Calculated properties

Q: What does hybrid DFT (HSE06) give for Ge on Si's site near the interface of HfO2/SiO2 on Si(001) (0.2 Å into the amorphous HfO2 from interface 2, the first interface of SiO2 with HfO2, at a site bonded to 4 O) (remark: one site in one model; shallow levels aren't counted)?
A: The q for all E_F within the Si band gap is 0.00 e.

Q: What does hybrid DFT (HSE06) give for an O vacancy near the interface of SiO2 on Si(111) (5.3 Å into the amorphous SiO2 from interface 1, at a site bonded to 2 Si) (remark: one site in one model; shallow levels aren't counted)?
A: The q for all E_F within the Si band gap is 0.00 e.

Q: What does HISS give for an N dangling bond (backed by two Si) with Se in place of the N near the interface of Si2N2O on Si(001) (0.4 Å into the amorphous Si2N2O from interface 1) (remark: one site in one model; shallow levels aren't counted)?
A: The q for all E_F within the Si band gap is 0.00 e.

Q: What does DFT (r2SCAN) give for an N dangling bond (backed by two Si) with added CH3 near the interface of Si4O5N2 on Si(001) (4.5 Å into the amorphous Si4O5N2 from interface 2) (remark: one site in one model; shallow levels aren't counted; a lower structure may be missing)?
A: The q for all E_F within the Si band gap is 0.00 e.